First-principles data

Q: What does hybrid DFT (HSE06) give for a Fe_Ga-Mg_Ga pair in wurtzite gallium nitride (space group P63mc, hexagonal) (charge 0, spin 2, about Cs symmetry, nucleus: Fe with 4 N at 1.85 to 1.93 Å, part of the defect and with the most spin) (remark: transition-metal guests' couplings missed their lab check; the orbital term is left out, and may be large)?
A: The isotropic ⁵⁷Fe hyperfine coupling constant A_iso is -14.3 MHz and the iron-57 axial hyperfine constant (A∥ − A_iso)/2 is -1.52 MHz.